Calculated properties

r²SCAN gives Al₄GaAs₅ in I4̄ an atomic volume of 22.9 Å3/atom.